With ωB97M-V/SMD//B3LYP-D4, we obtain for Int2 of Al-As bond oxidation by H2O2(aq) in Al(OH)2(H2O)-AsH2, a cluster model of AlAs (3 further explicit waters, etchant at 1 mol/L, multistep oxidation; at this point: with the bond whole and a new group other than water on the metal) an Al–As(leaving group) Wiberg bond index of 0.86, an IAO charge on the central Al atom of 1.30 e and a partial charge on the leaving arsenic from intrinsic atomic orbital analysis of -0.28 e.